InBiO2 (space group P63/mmc), ε_biax = -3.6% in the (11-20) plane | optB88-vdW | electronic DOS in a window of about ±0.2 eV centered on the Fermi energy: 0.150 states/eV per atom | mean in-plane stress σ_∥ (positive = tensile): -8.392 GPa
Au2ZnSnS3Te (space group Cm) | r²SCAN+SOC | electronic DOS in a window of about ±0.2 eV centered on the Fermi energy: 0.108 states/eV per atom